First-principles data

A Cl_{C} center in monoclinic Ti3CN2 [#11] (on 1 of 4 sublattice sites) was studied in PET-OMAD-S (machine-learned potential), where its substitution energy E_sub equals 1.70 eV.
Within HSE06 hybrid DFT, a Sb_{Se} center (site 2 of 2) in monoclinic Ag2HgSiSe3Te [#8] (on 1 of 12 sublattice sites) is found to have a substitution energy E_sub of 1.55 eV.
Within PET-OMat-S (machine-learned potential), a Sb_{Co} center in face-centered cubic Co (on 1 of 27 sublattice sites) is found to have a substitution energy E_sub of 0.54 eV.
Within BEEF-vdW, Au substituting for Cu (site 5 of 5) in AgCu7 [P2/m] (1 in 28) (remark: doubtful: it includes the strain energy of another functional's geometry) is found to have a substitution energy E_sub of -0.11 eV.
Nb substituting for Si in beta-Sr2SiO4 [P21/c] (1 in 4) was studied in r2SCAN meta-GGA, where its substitution energy E_sub equals 3.05 eV.
As substituting for Si (9-fold site) in MgRh6Si4 [P-6m2] (1 in 12) was studied in r2SCAN meta-GGA, where its substitution energy E_sub equals 1.01 eV.
Within r²SCAN+rVV10+SOC, a Sn_{As} center in monoclinic AsP3 [#8] (on 1 of 12 sublattice sites) is found to have a substitution energy E_sub of 0.31 eV.
A La_{Sr} center (next to 4 P and 3 Pt) in orthorhombic Sr4Pt3P [#25] (on 1 of 16 sublattice sites) was studied in PET-MAD-S 1.6 (machine-learned potential), where its substitution energy E_sub equals -0.70 eV.
A S_{P} center in orthorhombic RbKAuP [#40] (on 1 of 8 sublattice sites) was studied in HSE06 hybrid DFT (remark: doubtful: it includes the strain energy of another functional's geometry), where its substitution energy E_sub equals 0.13 eV.
Within DFT (PBEsol), a Nb_{Ti} center in orthorhombic TiPtSi [#62] (on 1 of 8 sublattice sites) is found to have a substitution energy E_sub of 0.59 eV.
An In_{Ga} center in cubic RhCoZnGa [#216] (on 1 of 8 sublattice sites) was studied in r²SCAN+SOC, where its substitution energy E_sub equals 0.97 eV.
Within MACE-MPA-0 (machine-learned potential), Cd substituting for B in BN [F-43m] (1 in 27) is found to have a substitution energy E_sub of 11.27 eV.